When AgBr$_6$Na$_2$Tl (R3) is calculated with HISS (remark: doubtful), the m$_h$* (harmonic average over directions) is 1.558 m0.

When LuSbSnTe$_4$ (R3m) is calculated with r²SCAN+rVV10 (remark: doubtful), the m$_h$* (harmonic average over directions) is 0.485 m0.

We ran GGA-PBEsol on MgSc$_2$Se$_4$ (I$\bar{4}$2m) and found that its m$_h$* (harmonic average over directions) is 1.481 m0, its G$_{VRH}$ is 7.39 GPa, its VRH Young's modulus is 20.07 GPa, its second-order elastic constant C$_{11}$ is 28.51 GPa and its second-order elastic constant C$_{12}$ is 23.76 GPa.

We ran r²SCAN on CsH$_5$K$_2$Tl$_2$ (C2/m) and found that its m$_h$* (harmonic average over directions) is 0.717 m0.